Simulation summary

r²SCAN run on low-density amorphous InGaZnO₄ (5.24 g/cm³), O atom (bonded to 2 In and 1 Ga; 3.19 Å from the defect) at interstitial H (charge +1; as a hydroxyl; nearest metals Ga at 2.5 Å, Zn at 2.5 Å, Zn at 2.9 Å, In at 3.1 Å and In at 3.4 Å) (remark: not checked against measurements; a learned potential made the glass; without the cell's charged background, about 0.2 eV higher per unit of positive charge; with the core hole its sign may differ) finished: initial-state O 1s core-level shift (CLS) from the mean O binding energy in the defect-free film = -0.55 eV, initial-state O 1s core-level binding energy shift relative to the same atom in the defect-free structure = 0.14 eV
DD-r2SCAN run on wurtzite aluminum nitride, interstitial H (Hᵢ), total magnetic moment 0 μB for q = +1 and 1 μB for q = 0, metastable configuration at q = +1 (remark: one charge is never the lowest (negative U)) finished: (+/0) donor level above the valence band = 4.42 eV, (+/0) donor level below the conduction band = 2.23 eV
r²SCAN run on HfO2 [Pca21], Si migration by the interstitial mechanism, path: the lowest for long-range travel along one line, charge +4 (remark: a rival form or path lies close; not checked against measurements) finished: ΔVm (> 0 if the migration barrier rises under compression) = -2.8 Å^3, biaxial strain sensitivity of the activation energy for migration, (001) plane, tension positive = 165 meV/%, strain coefficient of the migration energy under uniaxial tension along [100] = 95 meV/%
RPBE on r2SCAN+rVV10 geometries run on short-circuited Pd(001)/BaTiO₃(001)/Pd(001) capacitor with a tetragonal P4mm film, monodomain ferroelectric of 16 cation planes, TiO₂ facing the bottom electrode and BaO the top, fcc Pd epitaxially strained to it, atomically sharp interfaces, up-polarized after the down state reversed spontaneously (remark: not checked against measurements) finished: Ez in the film (+z along the out-of-plane polarization) = 0.5 MV/cm
r²SCAN run on wurtzite ZnO [P63mc], interstitial Li, charge +1, atom: Li with 3 O at 1.92 Å and 6 Zn at 2.40 to 2.48 Å, part of the defect finished: ground-state Bader charge of Li = 0.84 e
r2SCAN+rVV10//rev-vdW-DF2 run on reaction Sc(CH3)Cp2* + H* → ScCp2* + CH4* on Al/Sc-terminated Al3Sc(111) (remark: this method puts whole depositions too far uphill) finished: reaction energy with each species adsorbed separately = -0.23 eV
ωB97X-D3(BJ) run on gaseous GaH2Cl⁻, doublet, anion of: chlorodihydridogallium finished: zero-point vibrational energy (ZPVE) = 0.347 eV
RPBE on rescaled rev-vdW-DF2 geometries run on subsurface interstitial B under the Si-terminated TaSi2(10-12) surface, 1.0 B atoms/nm², most stable site up to 2.15 Å deep (remark: the same calculation in rev-vdW-DF2 missed its lab check on pure metals) finished: formation energy of absorbed B from gas-phase BH₃ with 3/2 H₂(g) as by-product (negative means exothermic) = -0.40 eV, energy relative to the B adatom = 0.32 eV
ωB97X-D3(BJ) run on gaseous ReO3⁻, singlet, anion of: rhenium trioxide finished: Re–O interatomic distance (central atom to ligand) = 1.723 Å, O-Re-O bond angle = 120 degrees
HISS + transition-state theory with a kT/h prefactor run on near-interfacial V_O in an amorphous Al₂O₃/In₃GaZn₂O₈ bilayer, both layers amorphous, 0.4 Å into the amorphous In3GaZn2O8 from interface 1, total charge +1, reaction: H in the O vacancy → the vacancy + H on a nearby anion (remark: one path at one site in one model; not checked against measurements) finished: log10 of the zero-point-energy-corrected forward reaction frequency in Hz (s⁻¹) at 125 °C = -10.3, log10 of the zero-point-energy-corrected forward reaction frequency in Hz (s⁻¹) at 400 °C = -0.6, zero-point-corrected log10 of the reverse reaction rate in s⁻¹ at 125 °C = -7.4, zero-point-corrected log10 of the reverse reaction rate in s⁻¹ at 400 °C = 1.1
a collision-limit estimate on ωB97M-V//PBE0-D3(BJ) run on gas-phase reaction SbH2(SMe) → SbH2 + SMe (remark: not checked against measurements) finished: upper limit of log10 k∞ (k∞ in s⁻¹) at 200 °C = -7.4, upper limit of log10 k∞ (k∞ in s⁻¹) at 300 °C = -3.1, upper limit of log10 k∞ (k∞ in s⁻¹) at 400 °C = 0.0
RPBE//rev-vdW-DF2 run on CH₃CCHCCH₂* dissociation to CH₃CCHCCH* + H* on the NiSi(111) surface exposing both Ni and Si (remark: not checked against measurements) finished: reaction energy with each species adsorbed separately = -0.09 eV
ωB97M-V/SMD//B3LYP-D4 run on the aqueous cleavage of the Ge-O bond of Ge(OH)2F-OGe(OH)3 (a cluster model of GeO2) by acid hydrolysis with H3O⁺, 3 further explicit waters, etchant at 1 mol/L, associative path (remark: this method missed its lab check; in ωB97M-V/SMD it lies below a neighboring minimum, so is no barrier from that side; probably too high, as the hydronium must stay beside the bond) finished: TS3 free energy referenced to the free reactants (H transfer, 25 °C) = 37.3 kJ mol⁻¹
HSE06 run on substitutional F at the O site in amorphous In₂O₃, O site originally coordinated by four In atoms at 2.12, 2.12, 2.18 and 2.25 Å (remark: a learned potential made the glass; not checked against measurements; one site in one model) finished: energy change on filling the oxygen vacancy from ½F₂ (charge 0 before and +1 after, Fermi level at the conduction band edge, negative if favourable) = -4.87 eV, energy change on filling the oxygen vacancy from ½F₂ (charge +2 before and +1 after, Fermi level at the conduction band edge, negative if favourable) = -4.16 eV
scalar-relativistic MP2 run on isolated neutral In–Xe diatomic system, lowest state found, impact parameter b = 0, vs. Ecm (remark: not checked against measurements) finished: closest-approach distance at 1 eV = 2.651 Å, closest-approach distance at 3 eV = 2.321 Å, closest-approach distance at 10 eV = 1.947 Å, closest-approach distance at 30 eV = 1.614 Å, closest-approach distance at 100 eV = 1.275 Å, closest-approach distance at 300 eV = 1.009 Å
HSE06 run on Ga-terminated GaAs(001) capped with HfO₂, Hf atom (bonded to 6 O at 1.97 to 2.55 Å; 1.9 Å into the amorphous HfO2 from the interface) in a stack (remark: one small model of the interface) finished: IAO partial charge on Hf in the ground state = 1.58 e
r2SCAN ΔSCF on r2SCAN+rVV10 geometries run on a-SiO₂ functionalized with OH at 4.1 groups/nm², B atom (in BH2; bonded to 2 H, and to O of the surface) of reacted BH3 (split into BH2 (on O) and H (on Si)), at a coverage of 0.69/nm² (remark: not checked against measurements; one small patch, and a learned potential made the glass; the surface is metastable, as it has a lower form; other products may be lower) finished: XPS chemical shift of B 1s vs. B bonded to 3 H in BH₃(g) = -0.52 eV, B 1s XPS shift due to initial-state effects, relative to B with 3 bonded H neighbors in BH₃ vapor = 1.22 eV, screening term in ΔEB(B 1s) relative to B bound to 3 H in BH₃(g) = -1.74 eV
optB88-vdW//rev-vdW-DF2 run on SiI₃OCH(CH₃)₂ adsorbed on Si-terminated TiSi₂(111) (Strukturbericht C54) (remark: the same calculation in rev-vdW-DF2 missed its lab check) finished: adsorption energy ΔE_ads (exothermic negative) = -0.96 eV, formation energy referenced to gas-phase CH₄, H₂O, SiH₄, HI and H₂ = -1.94 eV
PBEsol run on polar o-phase of HfO₂ (Pca2_1) with Si substituting 3.12% of the cations and 1.56% of the O sites left vacant without charge compensation, mechanically free, single SQS configuration Hf₃₁SiO₆₃, uniform polarization flip, spacer layers turn polar and polar layers turn into spacers (remark: not checked against measurements; another path to the same state is lower) finished: polarization reversal barrier = 90.1 meV per formula unit
r2SCAN+rVV10 on r2SCAN geometries run on interstitial Al in amorphous Na₂Si₂O₅, q = +3, EF = Eg/2 above the VBM, average of the lowest-energy sites of all cells (remark: not checked against measurements; a learned potential made the glass) finished: E_sol (ref. bulk Al) = -3.72 eV, solution energy with a gas-phase Al atom as reference = -7.46 eV
r²SCAN run on amorphous In-Ga-Zn oxide (In:Ga:Zn = 3:1:1), O atom (bonded to 3 In and 1 Ga; 3.34 Å from the defect) at interstitial H (charge -1; as H on metal; nearest metals Zn at 1.7 Å, In at 1.9 Å, In at 3.0 Å, In at 3.3 Å and Ga at 3.4 Å) (remark: not checked against measurements; a learned potential made the glass; usually not the lowest form at this charge; without the cell's charged background, about 0.2 eV higher per unit of positive charge; with the core hole its sign may differ) finished: initial-state O 1s core-level shift (CLS) from the mean O binding energy in the defect-free film = 0.66 eV, initial-state O 1s core-level binding energy shift relative to the same atom in the defect-free structure = -0.22 eV
r²SCAN run on beta-silicon nitride, defect pair of interstitial H and C at the Si position (Hᵢ–C_Si), total magnetic moment 1 μB for q = 0 and 0 μB for q = -1, metastable configuration at q = -1 (remark: one charge is never the lowest (negative U); it has rearranged away from the named sites; such barriers missed their lab check, and real ones can be far lower) finished: electron capture barrier Eb (classical, CCD, initial charge state q = 0) = 0.22 eV, Eb (Marcus), electron capture, q = 0 = 0.00 eV, hole capture barrier from Marcus theory (initial charge state -1) = 0.34 eV
r2SCAN+rVV10 run on wurtzite AlN with Zr on 6.25% of the cation sites and compensating vacancies on 2.08% of the cation sites, (0001) film at +1% biaxial strain, one quasi-random Al44Zr3N48 cell finished: mass per unit volume = 3.424 g/cm3, effective IR-active phonon frequency for E ⊥ c = 638 cm⁻¹, effective polar phonon frequency along c = 515 cm⁻¹
HSE06 run on HfO₂/SiO₂ on Si₀.₇₅Ge₀.₂₅(001) pseudomorphically strained to Si, O atom (bonded to 1 Si at 1.60 Å and 2 Hf at 2.09 to 2.23 Å; 0.1 Å into the amorphous HfO2 from the SiO2/HfO2 interface nearest the channel's lower face) in a stack (remark: one small model of the interface; the alloy is an ordered stand-in) finished: IAO partial charge on O in the ground state = -0.86 e
scalar-relativistic LDA run on an isolated pair of neutral Cd and Tl atoms, lowest electronic state found, head-on collision, by centre-of-mass energy (remark: not checked against measurements) finished: closest-approach distance at 300 eV = 1.020 Å, closest-approach distance at 1000 eV = 0.763 Å, closest-approach distance at 3000 eV = 0.561 Å
a mean-field microkinetic model on optB88-vdW//rev-vdW-DF2 (worse than guessing on published processes) run on thermal ALD of RuSi on Ru/Si-terminated CsCl-type RuSi(110) from Ru(Me-amd)2(CO)2, then SiH3N(CH3)2, doses: 10 Pa for 2 s then 100 Pa for 10 s, with 5 s purges, Me-amd: N,N'-dimethylacetamidinate (remark: this model missed its lab check; growth from the precursor alone may be false; the model has no sink for the precursor's carbon, so any that stays limits growth; no growth of RuSi, with solid C favoured; that may be false, as this functional puts deposition too far uphill) finished: net number of Ru atoms deposited per unit area per cycle at 300 °C = 0.088 atoms/nm², net number of Si atoms deposited per unit area per cycle at 300 °C = 0.13 atoms/nm²
r2SCAN ΔSCF run on c-silicon, defect pair of a Zn substitutional and a B substitutional (Zn_Si–B_Si), charge -1, atom: Zn with 3 Si at 2.33 Å and 1 B at 2.98 Å, part of the defect (remark: such values missed their lab check, which had only other elements; one k-point can split like atoms by about 0.3 eV; less sure, as charge may have moved towards the hole) finished: Zn 2p core-level shift with respect to Zn_Si in the -2 charge state = 0.84 eV, core-hole screening contribution to the Zn 2p binding-energy shift with respect to substitutional Zn_Si with charge -2 = 0.36 eV
LC-ωPBE-D3(BJ)/SMD//B3LYP-D4 run on H₂O + GaCl₂(AsH₂)(H₂O) reaction yielding AsH₃ + GaCl₂(OH)(H₂O) in water, un-ionized molecules at 1 M in pure water, without explicit solvation (remark: checked against only a few measurements) finished: Gibbs free energy of reaction at 25 °C = 1.4 kJ mol⁻¹
LDA on r2SCAN+rVV10 geometries run on substitutional Gd on the Hf site with a paired O vacancy at the 180° domain boundary on the (010) plane in polar Pca2₁ Hf₀.₅Zr₀.₅O₂, with the tetragonal pattern reversed and the polar layers in register, which is locally Pbca, cations ordered in planes that alternate along c, charge +1, defect at (0, 0, 0) and (0.25, -0.25, -0.25) of the non-polar parent's cell, 3-fold O site, one defect per 53 Å² of wall (remark: not checked against measurements; the defect partly reverses its neighbours; the defect changes its form as the wall passes; the defect's form is only metastable; uncorrected for its images' field, which can attract the wall) finished: magnitude of the defect energy difference between the two domains = 0.273 eV
a collision-limit estimate on PBE0-D3(BJ) run on gas-phase reaction B(NEt2)3 → B(NEt2)2 + NEt2 (remark: not checked against measurements) finished: upper limit of log10 k∞ (k∞ in s⁻¹) at 200 °C = -25.2, upper limit of log10 k∞ (k∞ in s⁻¹) at 300 °C = -16.9, upper limit of log10 k∞ (k∞ in s⁻¹) at 400 °C = -11.1
B3LYP-D4/C-PCM run on the intermediate in the aqueous cleavage of the Si-Si bond of SiH3-SiH3 (a cluster model of silicon) by water (helped by F⁻), 3 further explicit waters, etchant at 1 mol/L, direct path with no adduct; at this point: with the bond broken and a new group on the center finished: length of the Si–Si bond to the leaving group = 4.212 Å, new-bond length d(Si–O) = 1.657 Å, ∠(new bond, bond to LG) = 44 degrees
TASK run on an N vacancy with added O near the interface of Si3N4 on Si(001), 0.1 Å into the Si from interface 1 (remark: one site in one model; one charge is only metastable; the same calculation in HSE06 missed its lab check) finished: Et − Ev (0/-1), Si = 1.05 eV